Hf3Zr2Fe2 [C2/m] by r²SCAN → net magnetization 0.00 μB per atom
Bi2GaAlO6 [P21/c] by r2SCAN shifted to the HSE06 gap + SOC → lowest photon energy with direct absorption coefficient α_dir ≥ 1 μm⁻¹ 3.37 eV, computed absorption onset relative to the band gap 0.27 eV, lowest photon energy with direct absorption coefficient α_dir ≥ 10 μm⁻¹ 3.54 eV, direct-transition absorption coefficient α(589 nm) 0.00 per μm, ideal solar cell efficiency for a 0.5 μm thick absorber with direct absorption only 1.7 %
NaSrBO3 [P21/c] by r²SCAN → energy above the hull (EAH) 0.0 meV atom⁻¹, cohesive energy 5.69 eV atom⁻¹, density 3.86 g cm⁻³ [observed: density 3.824 g/cm³ (X-ray density, powder X-ray diffraction)]
Ti3Zn4Ga2 [C2/m] by r²SCAN → optical reflectivity R at 450 nm 40 %, optical reflectivity R at 550 nm 42 %, optical reflectivity R at 633 nm 48 %, optical reflectivity R at 650 nm 49 %
Hg2(H2S)(SH) [P1] by r2SCAN+rVV10 → Fermi-level density of states g(E_F) in the presence of SOC 0.07 per eV per atom
CrFeB [Pnma] by r²SCAN → chromium 3d occupation number per atom 5.1, normalized first moment of the occupied Cr 3d projected density of states about E_F -2.37 eV, iron 3d occupation number per atom 6.7, normalized first moment of the occupied Fe 3d projected density of states about E_F -2.96 eV, boron 2p occupation number per atom 2.7, normalized first moment of the occupied B 2p projected density of states about E_F -4.23 eV
KCmS2 [R-3m] by r2SCAN+rVV10 → hole effective mass in the ab plane 0.62 mₑ, m*_h,∥c 3.9 mₑ
CaNi9Si3 [C2/m] by r²SCAN → spectral width of the indefinite-permittivity range 0.00 eV, mean imaginary part of the interband dielectric function from 800 to 2500 nm 50
Ca3NiIn3Si2 [P-62m] by r²SCAN → N_3d(E_F) of Ca in states/(eV·Ca atom) 0.19, N_3d(E_F) of Ni in states/(eV·Ni atom) 0.18, N_5s(E_F) of In in states/(eV·In atom) 0.046, N_5p(E_F) of In in states/(eV·In atom) 0.26, N_3p(E_F) of Si in states/(eV·Si atom) 0.29
Ta6NbIr [Cmmm] by r²SCAN → enthalpy of formation -0.23 eV atom⁻¹
KUO(PO4) [C2/c] by r2SCAN+U shifted to the HSE06 gap → refractive index in the long-wavelength limit 1.72, clamped-ion dielectric permittivity ε(∞) 2.95, index of refraction at 589 nm 1.74, static electronic birefringence 0.120, birefringence at 589 nm 0.129, Abbe number V_d 45
CaYAu4 [Amm2] by r²SCAN → volume-normalised absorption cross-section of a small spherical particle in water over 400–700 nm 26 μm²/μm³, volume-normalised absorption cross-section of a small spherical particle in water over 700–1350 nm 5.7 μm²/μm³
TlCuSb2S4 [Cmcm] by r²SCAN → principal EFG component V_zz at the Sb site -3.88 ×10²¹ V/m², EFG asymmetry (Sb) 0.05, magnitude of the Sb quadrupole coupling constant 51.0 MHz, highest Sb NQR frequency 15.3 MHz
YZrCo2Zn [Imm2] by r²SCAN → enthalpy of formation -0.19 eV atom⁻¹
Mg4Rh2CuAu [R-3m] by r²SCAN → enthalpy of formation -0.43 eV atom⁻¹
Sr2Zn2Sn3 [Cmcm] by r²SCAN → computed energy band gap 0.00 eV